First-principles data

1. ZrVS2Se2 (space group P-3m1, #164): r²SCAN+D3(BJ) D(E) averaged from about 0.4 eV below to about 0.4 eV above EF 0.349 states/eV per atom, spin polarization near the Fermi level 76.72 %, maximum spin magnetic moment on a single atom 1.379 μ_B
2. TaIrZn2 (space group F-43m, #216), Al substituting for Zn (AlZn) (next to 4 Ir and 4 Zn), on 1 of 16 sublattice sites: HSE06 (remark: doubtful) net μ_spin per cell 0.250 μ_B, maximum spin magnetic moment on a single atom 0.029 μ_B